Computed values

a-InGaZnO (In:Ga:Zn = 2:1:2), Zn atom (neighbours O at 1.91, 1.97, 2.00 and 2.07 Å; nearest metal Zn at 2.92 Å; 2.37 Å from the defect) at interstitial H (charge +1; as a hydroxyl; nearest metals Zn at 2.4 Å, Zn at 2.4 Å, In at 2.5 Å, In at 2.6 Å and Ga at 2.7 Å) by r2SCAN ΔSCF (remark: not checked against measurements; a learned potential made the glass; without the cell's charged background, about 0.2 eV higher per unit of positive charge) -> Zn 2p BE shift vs. mean Zn BE of the defect-free film 0.51 eV
amorphous Ga-Zn oxide (Ga:Zn = 1:2), Zn atom (neighbours O at 1.89, 1.90 and 1.95 Å; nearest metal Zn at 2.83 Å; 2.84 Å from the defect) at an O vacancy (charge +2; the missing O was bonded to 4 Zn; nearest metals Zn at 2.2 Å, Zn at 2.6 Å, Zn at 2.8 Å, Ga at 3.1 Å and Zn at 3.3 Å) by HSE06 ΔSCF on r2SCAN geometries (remark: not checked against measurements; a learned potential made the glass; includes a lasting rearrangement of the glass; without the cell's charged background, about 0.2 eV higher per unit of positive charge) -> Zn 2p BE shift vs. mean Zn BE of the defect-free film 0.25 eV
a-InGaZnO (In:Ga:Zn = 2:1:3), Zn atom (neighbours O at 1.90, 1.91, 2.04, 2.19 and 2.43 Å; nearest metal Zn at 2.58 Å; 2.49 Å from the defect) at interstitial H (charge +1; as a hydroxyl; nearest metals Zn at 2.4 Å, Zn at 2.5 Å, In at 2.5 Å, Ga at 2.7 Å and In at 2.7 Å) by LAK ΔSCF on r2SCAN geometries (remark: not checked against measurements; a learned potential made the glass; includes a lasting rearrangement of the glass; without the cell's charged background, about 0.2 eV higher per unit of positive charge) -> Zn 2p BE shift vs. mean Zn BE of the defect-free film -0.01 eV
a-InGaZnO (In:Ga:Zn = 4:2:3), Zn atom (neighbours O at 1.91, 1.97 and 2.14 Å; H at 1.64 Å; nearest metal In at 3.03 Å; 1.64 Å from the defect) at an O vacancy holding one H (charge -1; as H on metal; the missing O was bonded to 1 In, 1 Ga and 2 Zn; nearest metals Zn at 1.6 Å, Ga at 1.7 Å, Zn at 2.0 Å, In at 2.6 Å and Zn at 3.2 Å) by r2SCAN ΔSCF (remark: not checked against measurements; a learned potential made the glass; it may ionize in a larger cell; metals trap two of the electrons, and in HSE06 such forms are almost never as stable as charge +1; without the cell's charged background, about 0.2 eV higher per unit of positive charge) -> Zn 2p BE shift vs. mean Zn BE of the defect-free film 0.15 eV
amorphous indium zinc oxide with an atomic In:Zn ratio of 1:3, Zn atom (neighbours O at 1.94, 1.96 and 2.10 Å; H at 1.57 Å; nearest metal Zn at 2.82 Å; 1.57 Å from the defect) at an O vacancy with one H 4.1 Å away (charge -1; as H on metal; the missing O was bonded to 1 In and 3 Zn; the metals nearest to the vacant site are In at 1.4 Å, Zn at 1.8 Å, Zn at 2.1 Å, Zn at 2.7 Å and Zn at 3.3 Å) by r2SCAN ΔSCF (remark: not checked against measurements; a learned potential made the glass; it may ionize in a larger cell; metals trap two of the electrons, and in HSE06 such forms are almost never as stable as charge +1; without the cell's charged background, about 0.2 eV higher per unit of positive charge) -> Zn 2p BE shift vs. mean Zn BE of the defect-free film -0.07 eV
amorphous InGaZnO4 (cooled at 3 K/ps), Zn atom (neighbours O at 1.89, 2.00 and 2.07 Å; H at 1.56 Å; nearest metal Zn at 2.71 Å; 1.56 Å from the defect) at an O vacancy holding one H (charge -1; as H on metal; the missing O was bonded to 2 In and 1 Zn; nearest metals In at 1.8 Å, In at 1.9 Å, Zn at 2.2 Å, Ga at 3.3 Å and Zn at 3.5 Å) by HSE06 ΔSCF on r2SCAN geometries (remark: not checked against measurements; a learned potential made the glass; it may ionize in a larger cell; metals trap two of the electrons, and in HSE06 such forms are almost never as stable as charge +1; without the cell's charged background, about 0.2 eV higher per unit of positive charge) -> Zn 2p BE shift vs. mean Zn BE of the defect-free film 0.05 eV
amorphous indium zinc oxide with an atomic In:Zn ratio of 1:1, Zn atom (neighbours O at 1.89, 1.93, 1.99 and 2.07 Å; nearest metal Zn at 2.82 Å; 2.58 Å from the defect) at interstitial H (charge +1; as a hydroxyl; nearest metals Zn at 2.3 Å, Zn at 2.3 Å, Zn at 2.6 Å, Zn at 2.9 Å and In at 3.0 Å) by r2SCAN ΔSCF (remark: not checked against measurements; a learned potential made the glass; without the cell's charged background, about 0.2 eV higher per unit of positive charge) -> Zn 2p BE shift vs. mean Zn BE of the defect-free film 0.22 eV
a-InGaZnO (In:Ga:Zn = 1:1:4), Zn atom (neighbours O at 1.87, 1.89 and 1.94 Å; nearest metal Ga at 2.65 Å; 2.23 Å from the defect) at an O vacancy (charge +2; the missing O was bonded to 1 In and 2 Zn; nearest metals Zn at 1.9 Å, Zn at 2.2 Å, Zn at 2.6 Å, In at 3.0 Å and In at 3.4 Å) by r2SCAN ΔSCF (remark: not checked against measurements; a learned potential made the glass; without the cell's charged background, about 0.2 eV higher per unit of positive charge) -> Zn 2p BE shift vs. mean Zn BE of the defect-free film 0.83 eV
amorphous indium zinc oxide with an atomic In:Zn ratio of 1:5, Zn atom (with a share of the trapped electrons; neighbours O at 1.86, 1.92 and 1.93 Å; nearest metal Zn at 2.81 Å; 3.41 Å from the defect) at an O vacancy (charge 0; the missing O was bonded to 4 Zn; nearest metals Zn at 1.6 Å, Zn at 1.7 Å, Zn at 1.8 Å, Zn at 2.0 Å and Zn at 3.4 Å) by HSE06 ΔSCF on r2SCAN geometries (remark: not checked against measurements; a learned potential made the glass) -> Zn 2p BE shift vs. mean Zn BE of the defect-free film 0.56 eV
a-InGaZnO (In:Ga:Zn = 1:3:6), Zn atom (neighbours O at 1.93, 1.95, 2.02 and 2.02 Å; nearest metal Zn at 2.77 Å), pristine, quenched model 7 by HSE06 ΔSCF on r2SCAN geometries (remark: not checked against measurements; a learned potential made the glass) -> Zn 2p BE shift vs. mean Zn BE of the defect-free film 0.15 eV
amorphous gallium zinc oxide with an atomic Ga:Zn ratio of 1:1, Zn atom (neighbours O at 1.92, 2.11 and 2.14 Å; H at 1.57 Å; nearest metal Ga at 2.85 Å; 1.57 Å from the defect) at an O vacancy holding one H (charge -1; as H on metal; the missing O was bonded to 1 Ga and 2 Zn; nearest metals Zn at 1.5 Å, Zn at 2.1 Å, Ga at 2.7 Å, Ga at 2.9 Å and Ga at 3.4 Å) by HSE06 ΔSCF on r2SCAN geometries (remark: not checked against measurements; a learned potential made the glass; metals trap two of the electrons; without the cell's charged background, about 0.2 eV higher per unit of positive charge) -> Zn 2p BE shift vs. mean Zn BE of the defect-free film 0.28 eV
amorphous indium zinc oxide with an atomic In:Zn ratio of 1:2, metal with a share of the trapped electrons at interstitial H (charge -1; with two electrons trapped on metals) by HSE06 ΔSCF on r2SCAN geometries (remark: not checked against measurements; a learned potential made the glass; without the cell's charged background, about 0.2 eV higher per unit of positive charge; most sites may ionize in a larger cell; most sites include a lasting rearrangement of the glass; most sites are probably less stable than at charge +1) -> average Zn 2p binding energy shift for 16 sites occupied by Zn, with respect to the Zn average in the defect-free film -0.14 eV, min. ΔBE(Zn 2p) (16 Zn sites, vs. mean Zn BE of the defect-free film) -0.98 eV, Zn 2p BE shift vs. the defect-free film's Zn mean (highest of 16 sites occupied by Zn) 0.48 eV